ordered Mg0.2Zn0.8S0.8Se0.2 (space group Cm, #8), neutral S vacancy defect (site 3 of 4), 30-site supercell, all Δμ = 0 relative to the elemental phases / PBEsol / formation energy E_f 3.76 eV
rock-salt HfN (space group Fm-3m, #225), neutral N interstitial, supercell size: 32 atoms, chemical potential limit: Hf-rich / PBEsol / formation energy E_f 6.88 eV
ZrAlB4 (space group Pmmm, #47), neutral Zr vacancy defect, 24-site supercell, all Δμ = 0 relative to the elemental phases / SevenNet-0 (machine-learned potential) / formation energy E_f 3.09 eV
tetragonal SiS2, neutral Si-on-S antisite defect, supercell size: 24 atoms, chemical potential limit: Si-rich / PBEsol+D3 (remark: doubtful: it includes the strain energy of another functional's geometry) / formation energy E_f 2.27 eV
WC-type NbN, neutral N vacancy defect, supercell size: 36 atoms, chemical potential limit: N-rich / LDA / formation energy E_f 5.11 eV
B1 ScN, neutral N vacancy defect, supercell size: 32 atoms, chemical potential limit: Sc-rich / MACE-MPA-0 (machine-learned potential) / formation energy E_f -0.62 eV
CdHgSSe (space group R3m), neutral S-on-Se antisite, 28-atom cell, from the pure elements / PBE / formation energy E_f 0.08 eV
antifluorite K2PtCl6 (space group Fm-3m, #225), neutral Pt vacancy defect, 36-site supercell, all Δμ = 0 relative to the elemental phases / PBE (remark: doubtful: it includes the strain energy of another functional's geometry) / formation energy E_f 6.12 eV
α-quartz SiO2 (space group P3221), neutral Li interstitial, 27-atom cell, O-rich / revPBE (remark: doubtful: it includes the strain energy of another functional's geometry) / formation energy E_f 1.93 eV
Ga3P2Sb (space group I-4m2), neutral P vacancy, 30-atom cell, from the pure elements / PBE+D3 (remark: doubtful: it includes the strain energy of another functional's geometry) / formation energy E_f 2.73 eV
Hf3ZrS6Se2 (space group Cm), neutral S-on-Se antisite (site 2 of 2), 24-atom cell, from the pure elements / LDA (remark: doubtful: it includes the strain energy of another functional's geometry) / formation energy E_f -0.55 eV
ordered InSe0.5S0.5, neutral S-on-Se antisite defect in a sheet, 36-site supercell, all Δμ = 0 relative to the elemental phases / LDA / formation energy E_f -0.27 eV
HfSiC2 (space group P3m1, #156), neutral Si vacancy defect (site 2 of 3), 36-site supercell, all Δμ = 0 relative to the elemental phases / RPBE (remark: doubtful: it includes the strain energy of another functional's geometry) / formation energy E_f 6.23 eV
L-SbOF (space group Pnma, #62), neutral interstitial H, 24-site supercell, all Δμ = 0 relative to the elemental phases / r2SCAN+D3(BJ) / formation energy E_f 1.55 eV
SnSi7C8 (space group Pm), neutral Si vacancy (site 4 of 7), 32-atom cell, from the pure elements / PBEsol (remark: doubtful: it includes the strain energy of another functional's geometry) / formation energy E_f 7.06 eV
La3Pt3Bi4 (space group I-43d, #220), neutral Pt vacancy defect, 40-site supercell, all Δμ = 0 relative to the elemental phases / PBEsol / formation energy E_f 1.14 eV
Se (space group P3_121, #152), neutral Se interstitial, biaxially strained by -0.8% in the (0001) plane, supercell of 27 atoms, pure-element chemical potentials / SCAN (remark: doubtful: it includes the strain energy of another functional's geometry) / formation energy E_f 1.93 eV
Al2PSb (space group P-4m2), neutral P vacancy, 32-atom cell, from the pure elements / SevenNet-l3i5 (machine-learned potential) / formation energy E_f 3.41 eV
YAuCu4 (space group F-43m, #216), neutral Y vacancy defect, 24-site supercell, all Δμ = 0 relative to the elemental phases / PBE / formation energy E_f 3.51 eV
SrCa2F6 (space group I4/mmm), neutral Sr vacancy, 36-atom cell, from the pure elements / PBE / formation energy E_f 13.38 eV
In3AlGa2N6 (space group P31m, #157), neutral N vacancy defect (next to 1 Ga and 3 In), 36-site supercell, all Δμ = 0 relative to the elemental phases / MACE-MPA-0 (machine-learned potential) / formation energy E_f 0.99 eV
Ti2CN (space group R-3m), neutral N vacancy, 28-atom cell, from the pure elements / PBEsol / formation energy E_f 2.63 eV
MgSn2SSe2 (space group P-3m1, #164), neutral S vacancy defect, 24-site supercell, all Δμ = 0 relative to the elemental phases / r2SCAN / formation energy E_f 2.18 eV
ordered Si0.5Ge0.375Sn0.125 (space group P3m1, #156), neutral Ge-on-Si antisite defect (next to 4 Ge), 32-site supercell, all Δμ = 0 relative to the elemental phases / PET-OMat-S (machine-learned potential) / formation energy E_f -0.08 eV
β-Si3N4 (space group P63/m), neutral Si vacancy, 28-atom cell, N-rich / SevenNet-0 (machine-learned potential) / formation energy E_f 8.21 eV
Y3InP4 (space group Pm-3m), neutral P vacancy (next to 6 Y), 32-atom cell, from the pure elements / optB88-vdW (remark: doubtful: it includes the strain energy of another functional's geometry) / formation energy E_f 3.46 eV
GaAl2As2P (space group P3m1, #156), neutral As-on-Al antisite defect (next to 3 As and 1 P), 24-site supercell, all Δμ = 0 relative to the elemental phases / PBEsol / formation energy E_f 2.27 eV
NbMn2Al (space group Fm-3m), neutral Nb vacancy, 32-atom cell, from the pure elements / PBEsol (remark: doubtful: it includes the strain energy of another functional's geometry) / formation energy E_f 3.45 eV
ZrN (space group P6_3/mmc, #194), neutral interstitial C, supercell size: 36 atoms, chemical potential limit: N-rich / PBEsol / formation energy E_f 4.66 eV
ordered Sn0.6Si0.4 (space group Cm, #8), neutral Sn vacancy defect (site 1 of 6), supercell size: 30 atoms, chemical potential limit: Si-rich / PBEsol / formation energy E_f 2.60 eV
ordered W0.5Mo0.5SeTe (space group P3m1, #156), neutral Mo-on-Te antisite defect (next to 3 Mo), 24-site supercell, all Δμ = 0 relative to the elemental phases / PBE (remark: doubtful: it includes the strain energy of another functional's geometry) / formation energy E_f 3.97 eV
GeBi2Te4, neutral Te vacancy defect (next to 3 Bi) in a sheet, 28-site supercell, all Δμ = 0 relative to the elemental phases / PBEsol / formation energy E_f 1.21 eV